* MnVO3 (space group P-1): r2SCAN+U elastic constant (C24) -15.8 GPa, elastic constant (C25) 0.3 GPa, elastic constant (C26) -0.4 GPa, elastic constant (C34) -5.1 GPa, elastic constant (C35) -7.6 GPa, elastic constant (C36) 1.1 GPa